First-principles data

According to r2SCAN+rVV10, ordered Sn₀.₅Ge₀.₅S (space group Pmc2₁) has a m*_h,a of 0.35 m₀, a b-axis hole mass m_h,b of 0.57 m₀ and a m*_h,∥c of 1.0 m₀.
According to r²SCAN, the 119Sn Mössbauer spectrum of Hf₂Zn₂Sn (space group Cmmm) has a tin isomer shift referenced to SnO₂ or CaSnO₃ of 1.56 mm/s, a QS(Sn) of 1.11 mm/s, a principal component of the electric field gradient at the tin site of 11.7 ×10²¹ V/m² and an EFG asymmetry parameter η at the Sn site of 0.98.